Simulation summary

Task: estimate the LAK on r2SCAN geometries result for 3C-SiC (F-43m) with Al on 3.7% of the C sites (1.8×10²¹ cm⁻³) (periodic array of neutral dopants, at the undoped r2SCAN lattice, no spin-orbit coupling) (remark: not checked against measurements; the valence band edge is ill-defined).
Answer: calculated mean energy of the lowest minority-spin impurity band in the gap (above the valence band edge) 0.93 eV, calculated bottom of the lowest minority-spin impurity band in the gap (above the valence band edge) 0.50 eV, calculated top of the lowest minority-spin impurity band in the gap (above the valence band edge) 1.94 eV, electron occupation of the lowest spin-down (minority) impurity band in the gap 95 %, share on Al of the lowest minority-spin impurity band in the gap 22 % and contribution of the neighbors of Al to the lowest minority-spin impurity band in the gap 36 %

Q: What does HISS give for the O self-interstitial in monoclinic InGaZnO4 (P2/m) (ordered cation arrangement, net magnetization 1 μB (q = -1), 0 μB (q = -2)) (remark: one charge is never the lowest (negative U); such values missed their lab check)?
A: The relaxation energy in charge state -1, from the equilibrium geometry of charge state -2 is 1.48 eV, the electron–phonon coupling strength (Huang–Rhys factor) in charge state -1, from the geometry of charge state -2 is 54, the ħΩ (charge -1, -1/-2 configuration coordinate) is 24 meV, the relaxation energy in charge state -2, from the equilibrium geometry of charge state -1 is 2.03 eV, the electron–phonon coupling strength (Huang–Rhys factor) in charge state -2, from the geometry of charge state -1 is 65 and the ħΩ (charge -2, -1/-2 configuration coordinate) is 29 meV.

Task: estimate the HSE06-D3(BJ)//r2SCAN+rVV10 result for the reaction Si-H* + SiH3(NiPr2) → Si-SiH3* + HNiPr2 (ligand exchange on a hydrogen-ended surface) on Si(100)-(2×1), with one H on each dimer atom (1.18 nm² cell) (remark: not checked against measurements).
Answer: adsorption energy before reaction (negative if bound) -0.56 eV, reaction energy after desorption of the gaseous product, relative to the separated reactants -0.19 eV, energy of reaction from isolated reactants to adsorbed products, before any product desorbs -0.53 eV and energy of desorption of the gaseous product 0.34 eV

Q: What does r2SCAN+rVV10//rev-vdW-DF2 give for H loss from CH2CCH* to give CH2CC* and H* on the N-terminated (10-11) facet of epsilon-TaN (remark: not checked against measurements)?
A: The ΔrE for separately adsorbed species is 0.10 eV.

Task: estimate the PBE0-D3(BJ)//ωB97X-D3(BJ) result for dissociative electron attachment to gas-phase B(SiH3)Cl2 producing BCl2⁻ and SiH3 (remark: not checked against measurements).
Answer: thermodynamic threshold energy at 0 K 2.37 eV

Q: What does ωB97M-V//ωB97X-D3(BJ) give for the gas-phase dissociation BCl2(StBu)⁻ → BCl2⁻ + StBu (remark: not checked against measurements)?
A: The energy change on dissociation at 0 K is 3.26 eV.

Task: estimate the ωB97M-V//PBE0-D3(BJ) result for the gas-phase reaction GeH2Me2 → GeH2Me + Me.
Answer: BDE_298 329.4 kJ/mol, ΔG (298 K, 1 bar) 280 kJ/mol, ΔG (500 K, 1 bar) 246 kJ/mol and ΔG (700 K, 1 bar) 213 kJ/mol

Q: What does detailed balance with unit sticking on RPBE//rev-vdW-DF2 give for WOI2 adsorbed on Si-terminated tetragonal WSi2(112) (remark: the same calculation in rev-vdW-DF2 missed its lab check on binding energies; the surface itself rearranges; some starts fell apart, so it may be short-lived)?
A: The log10 of the desorption rate constant in s⁻¹ at 200 °C is -11.9, the log10 of the desorption rate constant in s⁻¹ at 300 °C is -6.4 and the log10 of the desorption rate constant in s⁻¹ at 400 °C is -2.7.

Task: estimate the harmonic transition-state theory on rev-vdW-DF2 result for the CH3C(O)CH2O + O → CH2C(O)CH2O + OH reaction with all species adsorbed on Cu(111) (remark: this method missed its lab check on barriers).
Answer: log₁₀(k1/s⁻¹), forward step, per site with θ = 1 for each adsorbed reactant, T = 200 °C 9.2, log₁₀(k1/s⁻¹), forward step, per site with θ = 1 for each adsorbed reactant, T = 300 °C 9.6, log₁₀(k1/s⁻¹), forward step, per site with θ = 1 for each adsorbed reactant, T = 400 °C 9.9 and log10 of the backward rate constant in site⁻¹ s⁻¹ at 300 °C and unit coverages 9.6

Q: What does ωB97X-D3(BJ) give for gaseous MoCl(PMe3)2 (name: chlorobis(trimethylphosphine)molybdenum)?
A: The net Hirshfeld charge on the Mo atom is 0.12 e, the net Hirshfeld charge on the Cl atom is -0.37 e, the Hirshfeld charge on each trimethylphosphine ligand is 0.12 e, the Hirshfeld spin density on Mo is 2.63, the Hirshfeld spin density on Cl is 0.07 and the Hirshfeld spin population on each trimethylphosphine ligand is 0.15.

Task: estimate the r2SCAN with spin–orbit coupling result for rhombohedral Sr3Ag2 (R-3) (r2SCAN-optimized geometry).
Answer: G/A (ballistic) across (0001) 0.266 ×10¹⁵ S/m², G/A (ballistic) across (10-10) 0.218 ×10¹⁵ S/m², G/A (ballistic) across (11-20) 0.220 ×10¹⁵ S/m² and G/A (ballistic) across (10-11) 0.232 ×10¹⁵ S/m²

Task: estimate the HSE06 + Boltzmann transport with a constant relaxation time result for Mg2Ir5BeB2 (P4/mbm) (r2SCAN structure) (remark: the same calculation in r2SCAN missed its lab check on Hall coefficients for a constant mean free path; may not be converged; so anisotropic that a polycrystal's value can lie far from the mean).
Answer: ordinary Hall effect (OHE) coefficient in a weak a-axis magnetic field at 295 K (negative for electrons) 1.16 ×10⁻¹⁰ m³/C, RH (ordinary, B → 0, B ∥ c, T = 295 K, negative if electron-like) 1.06 ×10⁻¹⁰ m³/C and directional mean of the ordinary Hall coefficient for ωcτ ≪ 1 at 295 K (RH < 0 for electrons) 1.13 ×10⁻¹⁰ m³/C

Task: estimate the r2SCAN-D4//ωB97X-D3(BJ) result for the gas-phase reaction AlH(CH3)2 + CH3OH → AlH(CH3O)(CH3) + CH4.
Answer: molar reaction enthalpy ΔrH at T = 298 K -149.3 kJ/mol

Q: What does harmonic transition-state theory on optB88-vdW//rev-vdW-DF2 give for the reaction Pt(CH3)(cod)* → Pt(CH3)* + cod* on Si-terminated PtSi(011) (axes b < a < c) (cod: 1,5-cyclooctadiene) (remark: the same calculation in rev-vdW-DF2 missed its lab check on barriers; a much lower path may exist; DFT didn't follow the whole path)?
A: The log10 of the forward rate coefficient in s⁻¹ at 200 °C is 1.2, the log10 of the forward rate coefficient in s⁻¹ at 300 °C is 3.6, the log10 of the forward rate coefficient in s⁻¹ at 400 °C is 5.2 and the log10 of the backward rate constant in site⁻¹ s⁻¹ at 300 °C and unit coverages is -1.6.

Task: estimate the hybrid DFT (HSE06) result for a vacancy of O in theta-Al2O3 (C2/m) (in its lowest form at each charge) (remark: not checked against measurements).
Answer: defect relaxation volume for q = 0 -1.8 Å3, rate of change of formation energy with (001) in-plane biaxial tensile strain at charge 0 55 meV/% and strain coefficient of the formation energy for uniaxial stress along [100], tension positive, charge state q = 0 -16 meV/%

Q: What does rev-vdW-DF2//r2SCAN+rVV10 give for the reaction O-H* + Ru(C6H6)(chd) → O-Ru(chd)(C6H6·H)* (Ru(C6H6)(chd) = (benzene)(1,3-cyclohexadiene)ruthenium) on a-HfO2 (6.7 OH/nm²) (1.19 nm² surface unit cell) (remark: r2SCAN+rVV10 missed its lab check on barriers; a lower path may exist; one patch of a glass that a learned potential made)?
A: The ETS − EIS, with the adsorbed state as initial state (IS) is 1.82 eV and the transition-state energy relative to the separated reactants is 0.80 eV.

Q: What does DFT (r2SCAN) give for Ta_{i} migration in cubic ZrN (Fm-3m)?
A: The QB(Ta, TS) from Bader charge analysis is 1.20 e, the μ(Ta) at the transition state is 0.0 Bohr magnetons, the transition-state relaxation volume is 27.3 Å3, the shortest Ta-N interatomic distance at the saddle point is 1.89 Å and the shortest Ta-Zr interatomic distance at the saddle point is 2.40 Å.

Task: estimate the scalar-relativistic MP2 result for an isolated system of one neutral gold atom and one neutral mercury atom (lowest potential curve found, separated-atom asymptote set to zero) (remark: not checked against measurements; less sure, as one determinant describes the pair poorly).
Answer: two-body interaction energy at 1.2 Å separation 161.2 eV

Task: estimate the transition-state theory on optB88-vdW//r2SCAN+rVV10 result for the reaction O-H* + Ir(acac)3 → O-Ir(acac)2* + Hacac (Ir(acac)3 = tris(acetylacetonato)iridium) at a full inhibitor layer of (dimethylamino)trimethylsilane (bound by SiMe3(NMe2) + H* → SiC3H9* + C2H7N; 0.7 per nm²) on methylated amorphous SiO2 (a model of SiOCH), with 2.8 Si-CH3 and 1.4 OH per nm² (1.45 nm² cell, gas at 10 Pa) (remark: not checked against measurements; crowded by its periodic images; one patch of a glass that a learned potential made; the product can fall back, so it assumes a further step that takes 1 s; the slab may have a lower form; with estimated vibrations).
Answer: log10 of the net rate per site in s⁻¹ at 150 °C, ignoring competing reactions -22.2, log10 of the net rate per site in s⁻¹ at 250 °C, ignoring competing reactions -19.8 and log10 of the net rate per site in s⁻¹ at 350 °C, ignoring competing reactions -16.6

Task: estimate the rev-vdW-DF2 result for the reaction IrCp(CO)2(g) + 2 H2O(g) → Ir(s) + 3/4 CpH(g) + 3/4 CO2(g) + 5/2 CO(g) + 9/4 H2(g) (remark: this method missed its lab check, putting depositions too far uphill).
Answer: electronic reaction energy ΔEr 2.53 eV, reaction free energy at 200 °C with each gas at 1 bar -0.03 eV, reaction free energy at 300 °C with each gas at 1 bar -0.45 eV and reaction free energy at 400 °C with each gas at 1 bar -0.87 eV

Q: What does B2GP-PLYP-D3(BJ)//ωB97X-D3(BJ) give for the dipolar dissociation (DD) channel e⁻ + InFBr → F⁻ + [InBr]⁺ + e⁻ (gas phase) (remark: not checked against measurements)?
A: The thermodynamic threshold energy at 0 K is 8.54 eV.

Task: estimate the rev-vdW-DF2//r2SCAN+rVV10 result for the etch step *OH + *OH → *O + H2O(g) (H2O forming from OH and a neighbouring OH; once the site has reacted with 2 HBr) on clean monoclinic ZrO2(-111) surface (surface unit cell of 1.33 nm²) (remark: not checked against measurements; a higher saddle may lie on the way; the initial surface may have a lower form; the saddle covers only a later part of the step).
Answer: activation energy barrier 1.16 eV

Q: What does hybrid DFT (HSE06) give for AlN (wurtzite), Zr content 18.8% of cation sites, compensating cation vacancies 6.25% of cation sites (zero external stress, random alloy modelled by one Al36Zr9N48 SQS, no domain walls) (remark: not checked against measurements)?
A: The elastic modulus C11 is 304 GPa, the elastic modulus C12 is 130 GPa, the elastic modulus C13 is 115 GPa, the elastic modulus C33 is 251 GPa and the elastic modulus C44 is 96 GPa.

Task: estimate the DFT (r2SCAN) result for an In atom (bonded to 6 O; to 5 O without the defect; 3.14 Å from the defect) at interstitial H (charge -1; as a hydroxyl; nearest metals Ga at 2.3 Å, Zn at 2.4 Å, Zn at 2.5 Å, Ga at 2.6 Å and In at 2.8 Å) in amorphous In-Ga-Zn oxide (In:Ga:Zn = 1:1:2) (remark: such values missed their lab check, which had only other elements; a learned potential made the glass; metals trap two of the electrons, and in HSE06 such forms are almost never as stable as charge +1; includes a lasting rearrangement of the glass; the sign means little, as η is near 1).
Answer: ¹¹⁵In nuclear quadrupole coupling constant (C_Q) -152 MHz and quadrupolar asymmetry 0.97

Q: What does r2SCAN+rVV10 give for SiH3(NMe2) adsorbed on bare hexagonal La2O3(0001) (intact molecule, surface coverage 0.83 nm^-2)?
A: The net QTAIM charge of the adsorbate is 0.08 e and the vacuum level shift ΔE_vac due to adsorption is 0.42 eV.

Task: estimate the RPBE//PBE0-D3(BJ) result for the gas-phase reaction cyclo[CH(CH2CH3)CH2CH2CH2CH2CH2] → cyclo[CH2CH2CH2CH2CH2CH] + C2H5.
Answer: enthalpy change for the reaction at 298 K 299.9 kJ/mol

Q: What does r2SCAN+rVV10 give for m-phase HfO2 (P21/c) with a tellurium content of 6.25% of all cations (fully relaxed Hf30Te2O64 supercell, one special quasi-random structure)?
A: The crystallographic density is 9.920 g cm⁻³ and the effective frequency of the polar phonons is 337 1/cm.

Q: What does scalar-relativistic r2SCAN give for an isolated system of one neutral fluorine atom and one neutral gallium atom (lowest electronic state found, classical scattering, repulsive part of the potential, Ga projectile on a stationary F target, lab-frame energy) (remark: not checked against measurements)?
A: The nuclear stopping power per unit atomic number density at 467 eV is 392 eV Å², the nuclear stopping power per unit atomic number density at 1401 eV is 688 eV Å², the nuclear stopping power per unit atomic number density at 4670 eV is 1080 eV Å² and the nuclear stopping power per unit atomic number density at 14010 eV is 1480 eV Å².

Task: estimate the r2SCAN+rVV10 result for the reaction Si-CH3 + HF → Si-F + CH4 of one molecule with one Si-CH3 bond in hydrogenated amorphous silicon carbide (SiC:H) with 42% H (modelled as Si40C44H60) (at one 1.89 Å bond picked for a low product, with the attacked Si bonded to 4 C, and the leaving C to 3 H and 1 Si at angles of 104°, 109° and 122° to the bond, at the transition state) (remark: the glass is a bond-switching model).
Answer: partial-Hessian imaginary frequency (remaining host atoms fixed) 592 1/cm, Si–C distance (attacked atom to leaving atom) 2.32 Å, Si–F distance (attacked atom to the molecule's F) 2.32 Å, separation of the migrating hydrogen from the molecule-derived fluorine 1.26 Å and d(C_leaving–H_transferred) 1.25 Å

Q: What does HSE06 on r2SCAN geometries give for an O atom (bonded to 2 In and 1 Zn; 3.24 Å from the defect) at an O vacancy (charge 0; the missing O was bonded to 1 In, 1 Ga and 1 Zn; nearest metals Ga at 1.6 Å, Zn at 1.7 Å, In at 2.3 Å, In at 3.0 Å and Zn at 3.1 Å) in amorphous In-Ga-Zn oxide (In:Ga:Zn = 4:2:3) (remark: such values missed their lab check; a learned potential made the glass)?
A: The C_Q(¹⁷O) is 5.89 MHz.

Task: estimate the hybrid DFT (HSE06) result for the C–O complex (C_{Si}–O_{i}) in β-Si3N4 (P63/m) (charge -1, spin 1/2, about C1 symmetry, nucleus: Si with 4 N at 1.71 to 1.75 Å, 1.71 Å from the atom with the most spin) (remark: this charge is never the stable one).
Answer: net spin within the atom's Voronoi cell 0.008 electrons, Ns↑ − Ns↓ in the atom's PAW sphere -0.004 electrons, p-orbital spin population in the atom's PAW sphere -0.006 electrons and d-projected spin magnetization within the atom's PAW sphere 0.010 electrons

Task: estimate the HSE06-D3(BJ)//r2SCAN+rVV10 result for the reaction Ti* + TaCl5(g) → [1 Ta in Ti's place, with 1 Cl adsorbed]* + TiCl4(g) at a top Ti atom (originally bonded to 5 O) on clean rutile TiO2(110) surface (surface unit cell of 1.15 nm²) (remark: not checked against measurements; sensitive to the slab's thickness).
Answer: ΔE_rxn of the conversion -1.12 eV